1. Mo–O bond-breaking step in the wet etching of MoO3 (modeled by the MoO2(OH)-OMoO2OH cluster) by CH3COOH(aq), 3 extra explicit H2O, [etchant] = 1 M, incoming ligand coordinates to the metal first: r²SCAN-D4/SMD//B3LYP-D4 (remark: this method missed its lab check; includes the metal's uptake of water; the metal may hold too few waters; forms with a further bridge, which can be much lower, were left out) ΔG(separated reactants → reactant complex) at 25 °C -7.3 kJ/mol, Gibbs free energy of the first intermediate (bond intact, new non-water ligand on the metal) relative to the separated reactants at 25 °C -16.2 kJ/mol, ΔG‡(TS2) with respect to the separated reactants for Mo–O bond formation at 25 °C 18.1 kJ/mol, free energy of intermediate 2, with the bond unbroken and a new non-aqua ligand on the metal centre, relative to the isolated reactants at 25 °C -7.2 kJ/mol, ΔG‡ for H transfer via TS3 measured from the separated reactants at 25 °C 3.1 kJ/mol, ΔG of INT3 vs. separated reactants (bond intact, new ligand other than H2O on the metal, 25 °C) 7.9 kJ/mol
2. the aqueous cleavage of the Si-N bond of Si(NH2)2(OH)-NH2 (a cluster model of silicon nitride) by water (helped by H3PO4), 3 further explicit waters, etchant at 1 mol/L, associative path: PBE0-D3(BJ)/SMD//B3LYP-D4 (remark: this method missed its lab check) ΔG(separated reactants → reactant complex) at 25 °C -24.6 kJ/mol, relative Gibbs energy of TS1 (Si-O formation, 25 °C, separated reactants taken as zero) 2.0 kJ/mol, Gibbs energy change from the separated reactants to the first intermediate (adduct) at 25 °C -18.1 kJ/mol, G_rel of intermediate 2 (adduct, 25 °C, reference: reactants at infinite separation) -75.8 kJ/mol, ΔG(separated reactants → Si-N cleavage TS3) at 25 °C -40.2 kJ/mol, relative free energy of the product complex (PC) at 25 °C, with the sum of the isolated reactants set to zero -120.2 kJ/mol
3. the aqueous cleavage of the Si-C bond of Si(OH)3-CH2Cl (a cluster model of a low-k film, as made or after a plasma) by HF, 3 further explicit waters, etchant at 1 mol/L, associative path: PBE0-D3(BJ)/SMD//B3LYP-D4 (remark: this method missed its lab check) ΔG(separated reactants → reactant complex) at 25 °C 11.7 kJ/mol, relative Gibbs free energy of TS1 (Si-F bond forming and 2 H transfers, 25 °C, separated reactants set to zero) 56.7 kJ/mol, free energy of the adduct intermediate relative to the isolated reactants at 25 °C 39.1 kJ/mol, TS2 free energy relative to the reactants at infinite separation (Si-C breaking, transfer of 2 H, T = 25 °C) 143.3 kJ/mol, relative free energy of the product complex (PC) at 25 °C, with the sum of the isolated reactants set to zero -97.9 kJ/mol
4. rupture of the Si–N linkage upon H2PO4⁻ attack on Si(OH)3–NH2 (a molecular model of silicon nitride) in aqueous media, with 3 extra explicit water molecules and 1 M etchant, via an associative route: r²SCAN-D4/SMD//B3LYP-D4 (remark: this method missed its lab check) ΔG(separated reactants → reactant complex) at 25 °C -4.5 kJ/mol, relative Gibbs energy of TS1 (Si-O formation, 25 °C, separated reactants taken as zero) 8.1 kJ/mol, free energy of the adduct intermediate relative to the isolated reactants at 25 °C -41.9 kJ/mol, ΔG of TS2 vs. separated reactants (Si–N cleavage, 25 °C) -14.0 kJ/mol, relative free energy of the product complex (PC) at 25 °C, with the sum of the isolated reactants set to zero -65.9 kJ/mol
5. aqueous cleavage of the Si-As bond of Si(OH)3-AsH2 (a cluster model of arsenic-doped silicon) by HF, with 3 extra explicit water molecules and 1 M etchant, via an associative route: PBE0-D3(BJ)/SMD//B3LYP-D4 (remark: this method missed its lab check) ΔG(separated reactants → reactant complex) at 25 °C 16.1 kJ/mol, relative Gibbs energy of TS1 (Si-F formation, 25 °C, separated reactants taken as zero) 58.6 kJ/mol, Gibbs energy change from the separated reactants to the first intermediate (adduct) at 25 °C 39.0 kJ/mol, ΔG of TS2 vs. separated reactants (Si–As cleavage, 25 °C) 54.7 kJ/mol, Gibbs energy of the 2nd intermediate with respect to the infinitely separated reactants at 25 °C (bond ruptured, new group attached to the centre) 33.3 kJ/mol, relative free energy of the product complex (PC) at 25 °C, with the sum of the isolated reactants set to zero -76.8 kJ/mol
6. Si–N bond cleavage in Si(OH)3-NH2 (a silicon nitride cluster model) by OH⁻ with N(CH3)4⁺ in aqueous solution, associative route in 1 M pre-associated etchant with 3 extra explicit solvent waters: PBE0-D3(BJ)/SMD//B3LYP-D4 (remark: this method missed its lab check) ΔG(separated reactants → reactant complex) at 25 °C -13.7 kJ/mol, relative Gibbs energy of TS1 (Si-O formation, 25 °C, separated reactants taken as zero) 40.5 kJ/mol, Gibbs energy change from the separated reactants to the first intermediate (adduct) at 25 °C 20.9 kJ/mol, G(TS2) − G(separated reactants) for H transfer at 25 °C 23.5 kJ/mol, G_rel of intermediate 2 (adduct, 25 °C, reference: reactants at infinite separation) 1.4 kJ/mol, Gibbs free energy of the third intermediate (adduct) relative to the separated reactants at 25 °C -5.1 kJ/mol
7. aqueous cleavage of the Si-B bond of Si(OH)3-BH3⁻ (a cluster model of boron-doped silicon) by water, 3 additional explicit water molecules, pure water, direct pathway without an adduct: DLPNO-CCSD(T)/CBS//B3LYP-D4 plus ωB97M-V/SMD solvation (remark: this method missed its lab check) ΔG(separated reactants → reactant complex) at 25 °C 15.9 kJ/mol, Gibbs energy of the first transition state relative to the separated reactants (2 H transfers, 25 °C) 149.5 kJ/mol, free energy ΔG of the first reaction intermediate (scissile bond intact) relative to the separate reactants at 25 °C 76.7 kJ/mol, Gibbs free energy change from the isolated reactants to the second transition state (involving 2 H transfers) at 25 °C 79.5 kJ/mol, Gibbs energy of the second intermediate relative to the separated reactants (with the bond whole, 25 °C) 30.9 kJ/mol, Gibbs energy of the third transition state relative to the separated reactants (Si-O forms, Si-B breaks and 3 H transfers, 25 °C) 64.0 kJ/mol
8. aqueous Ge(GeH3)3-H + HF2⁻ reaction (Ge–H scission in a cluster model of Ge), direct reaction in 1 M etchant without forming an adduct, 3 extra explicit solvent waters: PBE0-D3(BJ)/SMD//B3LYP-D4 (remark: this method missed its lab check) ΔG(separated reactants → reactant complex) at 25 °C 28.4 kJ/mol, ΔG‡ vs. separated reactants (Ge–F formation, Ge–H cleavage, H transfer, 25 °C) 136.9 kJ/mol, relative free energy of the product complex (PC) at 25 °C, with the sum of the isolated reactants set to zero 44.0 kJ/mol
9. the aqueous cleavage of the Ge-N bond of Ge(OH)3-NHGe(OH)3 (a cluster model of the oxidised surface of a nitride of Ge) by H2O2 (keeping its O-O bond), 3 further explicit waters, etchant at 1 mol/L, associative path: PBE0-D3(BJ)/SMD//B3LYP-D4 (remark: this method missed its lab check) ΔG(separated reactants → reactant complex) at 25 °C 5.6 kJ/mol, Gibbs energy change from the separated reactants to the first intermediate (adduct) at 25 °C 50.6 kJ/mol, G(TS2) − G(separated reactants) for H transfer at 25 °C 49.1 kJ/mol, G_rel of intermediate 2 (adduct, 25 °C, reference: reactants at infinite separation) 7.6 kJ/mol, ΔG(separated reactants → Ge-N cleavage TS3) at 25 °C 31.8 kJ/mol, relative free energy of the product complex (PC) at 25 °C, with the sum of the isolated reactants set to zero 1.7 kJ/mol
10. aqueous-phase silicon–nitrogen bond hydrolysis assisted by H3PO4 in silicon nitride modeled as the Si(OH)3-NHSi(OH)3 cluster, with 3 extra explicit water molecules and 1 M etchant, via an associative route: ωB97M-V/SMD//B3LYP-D4 (remark: this method missed its lab check) ΔG(separated reactants → reactant complex) at 25 °C 21.8 kJ/mol, relative Gibbs energy of TS1 (Si-O formation, 25 °C, separated reactants taken as zero) 45.1 kJ/mol, free energy of the adduct intermediate relative to the isolated reactants at 25 °C 24.9 kJ/mol, relative free energy of the product complex (PC) at 25 °C, with the sum of the isolated reactants set to zero -38.9 kJ/mol
11. HCl-mediated V–O bond scission in the V2O5 model cluster VO(OH)2-OVO(OH)2 in water, 3 additional explicit water molecules, 1 M preassociated etchant, incoming ligand binds to the metal first: LC-ωPBE-D3(BJ)/SMD//B3LYP-D4 (remark: this method missed its lab check; includes the metal's uptake of water; the metal may hold too few waters; forms with a further bridge, which can be much lower, were left out) ΔG(separated reactants → reactant complex) at 25 °C 19.9 kJ/mol, free energy of TS1 (V–Cl formation with H transfer) relative to the isolated reactants at 25 °C 54.9 kJ/mol, ΔG of the intermediate vs. separated reactants (bond intact, new ligand other than H2O on the metal, 25 °C) 26.1 kJ/mol, ΔG of TS2 vs. separated reactants (V–O cleavage, 25 °C) 44.0 kJ/mol, relative free energy of the product complex (PC) at 25 °C, with the sum of the isolated reactants set to zero 22.7 kJ/mol
12. the aqueous cleavage of the Ge-S bond of GeH2(OH)-SGeH3 (a cluster model of GeS2) by HBr, 3 further explicit waters, etchant at 1 mol/L, its parts already together, direct path with no adduct: PBE0-D3(BJ)/SMD//B3LYP-D4 (remark: this method missed its lab check) ΔG(separated reactants → reactant complex) at 25 °C 6.9 kJ/mol, relative free energy of the TS (Ge-Br formation, Ge-S cleavage and H transfer, separated reactants = 0, 25 °C) 66.6 kJ/mol, relative free energy of the product complex (PC) at 25 °C, with the sum of the isolated reactants set to zero 39.3 kJ/mol
13. aqueous-phase silicon–nitrogen bond hydrolysis assisted by H2SO4 in silicon nitride modeled as the SiF3-NHSiH3 cluster, associative route in 1 M pre-associated etchant with 3 extra explicit solvent waters: ωB97M-V/SMD//B3LYP-D4 (remark: this method missed its lab check) ΔG(separated reactants → reactant complex) at 25 °C 26.7 kJ/mol, relative Gibbs energy of TS1 (Si-O formation, 25 °C, separated reactants taken as zero) 42.5 kJ/mol, Gibbs energy change from the separated reactants to the first intermediate (adduct) at 25 °C 23.7 kJ/mol, G(TS2) − G(separated reactants) for H transfer at 25 °C 27.7 kJ/mol, G_rel of intermediate 2 (adduct, 25 °C, reference: reactants at infinite separation) 18.0 kJ/mol, relative Gibbs energy of the third transition state (Si-O bond formation, 25 °C, separated reactants = 0) 21.4 kJ/mol
14. Si–O scission by HF2⁻(aq) in the Si(OH)3-OGe(OH)3 cluster representing the oxide of SiGe, with 3 extra explicit water molecules and 1 M etchant, via an associative route: LC-ωPBE-D3(BJ)/SMD//B3LYP-D4 (remark: this method missed its lab check) ΔG(separated reactants → reactant complex) at 25 °C 5.3 kJ/mol, free energy of TS1 (Si–F formation with H transfer) relative to the isolated reactants at 25 °C 50.7 kJ/mol, Gibbs energy change from the separated reactants to the first intermediate (adduct) at 25 °C 22.9 kJ/mol, G(TS2) − G(separated reactants) for H transfer at 25 °C 36.8 kJ/mol, G_rel of intermediate 2 (adduct, 25 °C, reference: reactants at infinite separation) 36.0 kJ/mol, ΔG(separated reactants → Si-O cleavage TS3) at 25 °C 38.7 kJ/mol
15. GeH(SiH3)(OH)-H + HO2⁻ reaction (Ge-H oxidation in water, cluster model of SiGe), 3 extra explicit H2O, [etchant] = 1 M, multistep oxidation pathway: LC-ωPBE-D3(BJ)/SMD//B3LYP-D4 (remark: this method missed its lab check) ΔG(separated reactants → reactant complex) at 25 °C 11.8 kJ/mol, free energy of the adduct intermediate relative to the isolated reactants at 25 °C 22.5 kJ/mol, Gibbs energy at 25 °C of the 2nd TS (forming bond H–O, breaking bonds Ge–H and O–O) minus that of the separated reactants 138.5 kJ/mol, relative free energy of the product complex (PC) at 25 °C, with the sum of the isolated reactants set to zero -367.3 kJ/mol
16. oxidation of the Si–Si bond in the silicon cluster model SiH(SiH3)(OH)-SiH3 by HO2⁻ in aqueous solution, 3 extra explicit H2O, [etchant] = 1 M, multistep oxidation pathway: LC-ωPBE-D3(BJ)/SMD//B3LYP-D4 (remark: this method missed its lab check) ΔG(separated reactants → reactant complex) at 25 °C -14.2 kJ/mol, relative Gibbs energy of TS1 (Si-O formation, 25 °C, separated reactants taken as zero) 21.4 kJ/mol, free energy of the adduct intermediate relative to the isolated reactants at 25 °C 12.3 kJ/mol, Gibbs free energy of TS2 (Si–O formation, Si–Si and O–O cleavage, H transfer) relative to the separated reactants at 25 °C 37.4 kJ/mol, relative free energy of the product complex (PC) at 25 °C, with the sum of the isolated reactants set to zero -533.2 kJ/mol
17. the aqueous oxidation of the Si-H bond of Si(OSiH3)3-H (a cluster model of silicon's native oxide) by HOCl, 3 further explicit waters, etchant at 1 mol/L, multistep oxidation: PBE0-D3(BJ)/SMD//B3LYP-D4 (remark: this method missed its lab check) ΔG(separated reactants → reactant complex) at 25 °C 37.9 kJ/mol, free energy of the adduct intermediate relative to the isolated reactants at 25 °C 73.5 kJ/mol, Gibbs energy of the second transition state relative to the separated reactants (H-O forms, Si-H breaks and O-Cl breaks, 25 °C) 101.5 kJ/mol, relative free energy of the product complex (PC) at 25 °C, with the sum of the isolated reactants set to zero -360.7 kJ/mol
18. H3PO4-mediated Si–N bond cleavage in the Si(OH)3-NHSi(OH)3 cluster model of SiN_x in water, with 3 extra explicit water molecules and 1 M etchant, via an associative route: PBE0-D3(BJ)/SMD//B3LYP-D4 (remark: this method missed its lab check) ΔG(separated reactants → reactant complex) at 25 °C 9.8 kJ/mol, relative Gibbs energy of TS1 (Si-O formation, 25 °C, separated reactants taken as zero) 34.1 kJ/mol, free energy of the adduct intermediate relative to the isolated reactants at 25 °C 9.5 kJ/mol, ΔG of TS2 vs. separated reactants (Si–N cleavage, 25 °C) 24.7 kJ/mol, relative free energy of the product complex (PC) at 25 °C, with the sum of the isolated reactants set to zero -59.2 kJ/mol
19. Ge–Si bond oxidation by peracetic acid in water (GeF3–SiH3 cluster model of SiGe), 3 extra explicit H2O, [etchant] = 1 M, multistep oxidation pathway: ωB97M-V/C-PCM//B3LYP-D4 (remark: this method missed its lab check) ΔG(separated reactants → reactant complex) at 25 °C 18.7 kJ/mol, Gibbs energy of the first transition state relative to the separated reactants (Si-O forms, Ge-Si breaks and H transfer, 25 °C) 32.3 kJ/mol, free energy of the bond-cleaved intermediate (no replacement group bound) with respect to the isolated reactants at 25 °C -49.2 kJ/mol, Gibbs energy of the second transition state relative to the separated reactants (2 Ge-O bonds form, O-O breaks and 2 H transfers, 25 °C) 31.0 kJ/mol, relative free energy of the product complex (PC) at 25 °C, with the sum of the isolated reactants set to zero -452.9 kJ/mol
20. Si–H cleavage reaction of Si(OH)2F-H with OH⁻ in water, with 3 extra explicit water molecules and 1 M etchant, via an associative route: r²SCAN-D4/SMD//B3LYP-D4 (remark: this method missed its lab check) ΔG(separated reactants → reactant complex) at 25 °C -27.3 kJ/mol, relative Gibbs energy of TS1 (Si-O formation, 25 °C, separated reactants taken as zero) 15.3 kJ/mol, Gibbs energy change from the separated reactants to the first intermediate (adduct) at 25 °C -18.9 kJ/mol, ΔG of TS2 vs. separated reactants (Si–H cleavage, 25 °C) 12.2 kJ/mol, Gibbs energy of the 2nd intermediate with respect to the infinitely separated reactants at 25 °C (bond ruptured, new group attached to the centre) -14.7 kJ/mol, relative free energy of the product complex (PC) at 25 °C, with the sum of the isolated reactants set to zero -113.0 kJ/mol
21. aqueous cleavage of the Sn-O bond of Sn(OH)3-OGa(OH)2(H2O) (a cluster model of an oxide of In, Ga, Zn or Sn, such as IGZO or ITO) by oxalic acid, 3 extra explicit H2O, [etchant] = 1 M, incoming ligand coordinates to the metal first: ωB97M-V/SMD//B3LYP-D4 (remark: this method missed its lab check; includes the metal's uptake of water; the metal may hold too few waters; forms with a further bridge, which can be much lower, were left out) ΔG(separated reactants → reactant complex) at 25 °C -37.9 kJ/mol, relative Gibbs energy of TS1 (Sn-O formation, 25 °C, separated reactants taken as zero) -34.6 kJ/mol, Gibbs free energy of the first intermediate (bond intact, new non-water ligand on the metal) relative to the separated reactants at 25 °C -84.1 kJ/mol, ΔG‡(TS2) with respect to the separated reactants for Sn–O bond formation at 25 °C -28.1 kJ/mol, free energy of intermediate 2, with the bond unbroken and a new non-aqua ligand on the metal centre, relative to the isolated reactants at 25 °C -115.5 kJ/mol, ΔG(separated reactants → Sn-O cleavage TS3) at 25 °C -66.7 kJ/mol
22. the aqueous cleavage of the Si-C bond of Si(OH)3-CH3 (a cluster model of a low-k organosilicate) by water (helped by NH3), 3 further explicit waters, etchant at 1 mol/L, associative path: PBE0-D3(BJ)/SMD//B3LYP-D4 (remark: this method missed its lab check) ΔG(separated reactants → reactant complex) at 25 °C 8.0 kJ/mol, free energy of TS1 (Si–O formation with H transfer) relative to the isolated reactants at 25 °C 66.3 kJ/mol, free energy of the adduct intermediate relative to the isolated reactants at 25 °C 66.2 kJ/mol, G_rel(TS2) at 25 °C (Si–C bond rupture and H transfer, separated reactants = 0) 158.2 kJ/mol, relative free energy of the product complex (PC) at 25 °C, with the sum of the isolated reactants set to zero -71.2 kJ/mol
23. Si-N bond breaking in silicon nitride (modeled by the cluster Si(NHSiH3)2(OH)-NHSiH3) by an aqueous F⁻/NH4⁺ etchant, associative route in 1 M pre-associated etchant with 3 extra explicit solvent waters: r²SCAN-D4/SMD//B3LYP-D4 (remark: this method missed its lab check) ΔG(separated reactants → reactant complex) at 25 °C 10.6 kJ/mol, relative Gibbs energy of TS1 (Si-F formation, 25 °C, separated reactants taken as zero) 77.3 kJ/mol, free energy of the adduct intermediate relative to the isolated reactants at 25 °C 19.6 kJ/mol, ΔG of TS2 vs. separated reactants (Si–N cleavage, 25 °C) 20.1 kJ/mol, relative free energy of the product complex (PC) at 25 °C, with the sum of the isolated reactants set to zero -4.5 kJ/mol
24. aqueous oxidation of the Si-Si bond of SiH2-SiH2 in the ring SiH2(SiH2)3 (a cluster model of amorphous silicon) by H2O2, +3 explicit H2O, 1 M etchant, 1-step oxidation: ωB97M-V/SMD//B3LYP-D4 (remark: this method missed its lab check) ΔG(separated reactants → reactant complex) at 25 °C 26.0 kJ/mol, Gibbs energy of the transition state relative to the separated reactants (2 Si-O bonds form, Si-Si breaks, O-O breaks and 3 H transfers, 25 °C) 116.2 kJ/mol, relative free energy of the product complex (PC) at 25 °C, with the sum of the isolated reactants set to zero -501.7 kJ/mol
25. NH3-facilitated water attack on cluster-modeled InAs (In(OH)2(H2O)-AsH2) with In-As bond rupture in an aqueous medium, 3 extra explicit H2O, [etchant] = 1 M, incoming ligand coordinates to the metal first: PBE0-D3(BJ)/SMD//B3LYP-D4 (remark: this method missed its lab check; includes the metal's uptake of water; the metal may hold too few waters) ΔG(separated reactants → reactant complex) at 25 °C -17.2 kJ/mol, relative Gibbs energy of TS1 (In-N formation, 25 °C, separated reactants taken as zero) 4.8 kJ/mol, Gibbs free energy of the first intermediate (bond intact, new non-water ligand on the metal) relative to the separated reactants at 25 °C -30.7 kJ/mol, Gibbs free energy change from the isolated reactants to the second transition state (involving 3 H transfers) at 25 °C 75.9 kJ/mol, free energy of intermediate 2, with the bond unbroken and a new non-aqua ligand on the metal centre, relative to the isolated reactants at 25 °C 34.1 kJ/mol, ΔG(separated reactants → In-N cleavage TS3) at 25 °C 68.9 kJ/mol
26. the aqueous cleavage of the Si-F bond of Si(OH)2F-F by OH⁻, 3 further explicit waters, etchant at 1 mol/L, associative path: PBE0-D3(BJ)/SMD//B3LYP-D4 (remark: this method missed its lab check) ΔG(separated reactants → reactant complex) at 25 °C -37.9 kJ/mol, free energy of TS1 (Si–O formation with H transfer) relative to the isolated reactants at 25 °C 18.7 kJ/mol, free energy of the adduct intermediate relative to the isolated reactants at 25 °C -49.7 kJ/mol, ΔG of TS2 vs. separated reactants (Si–F cleavage, 25 °C) -28.0 kJ/mol, relative free energy of the product complex (PC) at 25 °C, with the sum of the isolated reactants set to zero -55.0 kJ/mol
27. H3PO4-facilitated water attack on cluster-modeled SiCN (Si(CH2SiH3)(OH)2-NHSiH3) with Si-N bond rupture in an aqueous medium, with 3 extra explicit water molecules and 1 M etchant, via an associative route: PBE0-D3(BJ)/SMD//B3LYP-D4 (remark: this method missed its lab check) ΔG(separated reactants → reactant complex) at 25 °C 16.0 kJ/mol, relative Gibbs energy of TS1 (Si-O formation, 25 °C, separated reactants taken as zero) 43.8 kJ/mol, Gibbs energy change from the separated reactants to the first intermediate (adduct) at 25 °C 27.4 kJ/mol, G_rel of intermediate 2 (adduct, 25 °C, reference: reactants at infinite separation) 21.6 kJ/mol, ΔG(separated reactants → Si-N cleavage TS3) at 25 °C 25.9 kJ/mol, relative free energy of the product complex (PC) at 25 °C, with the sum of the isolated reactants set to zero -36.2 kJ/mol
28. Si-H bond cleavage in Si(SiH3)3-H (Si cluster model) by aqueous HCl, reactants plus 3 explicit H2O, preformed etchant complex conc. 1 M, direct non-adduct route: ωB97M-V/C-PCM//B3LYP-D4 (remark: this method missed its lab check) ΔG(separated reactants → reactant complex) at 25 °C 35.2 kJ/mol, ΔG‡ vs. separated reactants (Si–Cl formation, Si–H cleavage, H transfer, 25 °C) 106.7 kJ/mol, relative free energy of the product complex (PC) at 25 °C, with the sum of the isolated reactants set to zero -19.2 kJ/mol
29. the aqueous cleavage of the Ta-O bond of TaO(OH)2-OTaO(OH)2 (a cluster model of Ta2O5) by acid hydrolysis with H3O⁺, 3 further explicit waters, etchant at 1 mol/L, hydrolysis: ωB97M-V/SMD//B3LYP-D4 (remark: this method missed its lab check; includes the metal's uptake of water; the metal may hold too few waters; forms with a further bridge, which can be much lower, were left out) ΔG(separated reactants → reactant complex) at 25 °C -80.8 kJ/mol, ΔG‡ (Ta–O cleavage, 25 °C, vs. separated reactants) -3.0 kJ/mol, relative free energy of the product complex (PC) at 25 °C, with the sum of the isolated reactants set to zero -10.0 kJ/mol
30. Sn(OH)3–OSn(OH)3 + H2O (aqueous Sn–O cleavage, SnO2 cluster model), 1 further explicit water, in pure water, hydrolysis: ωB97M-V/C-PCM//B3LYP-D4 (remark: this method missed its lab check; includes the metal's uptake of water; the metal may hold too few waters; forms with a further bridge, which can be much lower, were left out) ΔG(separated reactants → reactant complex) at 25 °C -44.0 kJ/mol, ΔG‡ (Sn–O cleavage, 25 °C, vs. separated reactants) -6.8 kJ/mol, relative free energy of the product complex (PC) at 25 °C, with the sum of the isolated reactants set to zero -0.6 kJ/mol
31. aqueous cleavage of the Si-O bond of Si(OH)-O at a bridgehead of the cage Si(OSiH2O)3SiH (a cluster model of SiO2) by F⁻, with 3 extra explicit water molecules and 1 M etchant, via an associative route: ωB97M-V/C-PCM//B3LYP-D4 (remark: this method missed its lab check) ΔG(separated reactants → reactant complex) at 25 °C 20.9 kJ/mol, relative Gibbs energy of TS1 (Si-F formation, 25 °C, separated reactants taken as zero) 48.0 kJ/mol, free energy of the adduct intermediate relative to the isolated reactants at 25 °C 18.0 kJ/mol, ΔG of TS2 vs. separated reactants (Si–O cleavage, 25 °C) 49.1 kJ/mol, relative free energy of the product complex (PC) at 25 °C, with the sum of the isolated reactants set to zero 17.4 kJ/mol
32. aqueous cleavage of the Si-O bond of Si((CH2)3NH2)(OH)2-OSiH3 (a cluster model of a low-k film or a silane's monolayer) by OH⁻, with 3 extra explicit water molecules and 1 M etchant, via an associative route: ωB97M-V/SMD//B3LYP-D4 (remark: this method missed its lab check) ΔG(separated reactants → reactant complex) at 25 °C -5.9 kJ/mol, relative Gibbs energy of TS1 (Si-O formation, 25 °C, separated reactants taken as zero) 53.2 kJ/mol, free energy of the adduct intermediate relative to the isolated reactants at 25 °C 31.1 kJ/mol, ΔG of TS2 vs. separated reactants (Si–O cleavage, 25 °C) 49.0 kJ/mol, relative free energy of the product complex (PC) at 25 °C, with the sum of the isolated reactants set to zero -0.9 kJ/mol